DFT results

harmonic transition-state theory on RPBE//rev-vdW-DF2 run on reaction MoH2(EtCp)2* → MoH(EtCp)2* + H* on Mo(110) precovered with 9.1 O per nm², simulation cell of 1.75 nm² in the surface plane (remark: an adsorbate's ring lies on the surface, and has nearly left its metal; may be too fast, as any rise to the separated fragments isn't counted) finished: log10 of the forward rate constant in s⁻¹ (200 °C) = 9.5, log10 of the forward rate constant in s⁻¹ (300 °C) = 10.1, log10 of the forward rate constant in s⁻¹ (400 °C) = 10.5
PBEsol on r2SCAN geometries run on iridium silicide (IrSi) in Pnma, no. 62, vacancy-mediated Nb diffusion, Ir sublattice, paired with V_Ir, lattice parameters b < a < c (remark: the same calculation in r2SCAN missed its lab check; an upper bound) finished: activation energy of diffusion at a fixed vacancy concentration = 2.81 eV